Calculated properties

When LaBiO4 (I41/a) is calculated with r²SCAN, the E_form is -2.20 eV per atom.
When ReWCr10 (P-1) is calculated with r²SCAN (remark: doubtful: the reference from which the result counts may be unsound), the E_form is 0.24 eV per atom.
We ran BLYP on Au3Al2 (Pnma) (remark: doubtful: it includes the strain energy of another functional's geometry) and found that its E_form is -0.35 eV per atom.
We ran SevenNet-l3i5 (machine-learned potential) on BaY2SeS2 (C2/m) and found that its E_form is -1.97 eV per atom.
We ran GGA-PBEsol on CsAcCl4 (Fd-3m) and found that its E_form is -2.33 eV per atom.
When Nb2TiVS6O2 (C2/m) is calculated with GGA-PBEsol, the E_form is -1.34 eV per atom.
When Ba4Cd2As3P (Cm) is calculated with r²SCAN, the E_form is -1.10 eV per atom.
We ran r²SCAN+rVV10 on Sb2ScAlO6 (R3m) and found that its E_form is -2.50 eV per atom.
When Zr3Ta2AlC2 (P3m1) is calculated with GGA-PBEsol, the E_form is -0.51 eV per atom.
We ran GGA-PBEsol on MnPd3PtZn3 (Pmmm) and found that its E_form is -0.49 eV per atom.
When GaAl3PSb3 (Amm2) is calculated with MACE-MPA-0 (machine-learned potential), the E_form is -0.23 eV per atom.
We ran MS-PBEl on PdGaF6 (P-1) (remark: doubtful: it includes the strain energy of another functional's geometry) and found that its E_form is -1.76 eV per atom.
We ran r²SCAN+rVV10 on La3NiInS7 (P63) (remark: not the ground state) and found that its E_form is -1.90 eV per atom.
We ran SOGGA on LaRhGa (P63/mmc) (remark: doubtful: it includes the strain energy of another functional's geometry) and found that its E_form is -0.70 eV per atom.
We ran GGA-PBEsol on PdRhSe3 (R-3) and found that its E_form is -0.35 eV per atom.
We ran DFT-LDA on TiVNi2Ge4 (I4/mmm) (remark: doubtful: it includes the strain energy of another functional's geometry) and found that its E_form is -0.26 eV per atom.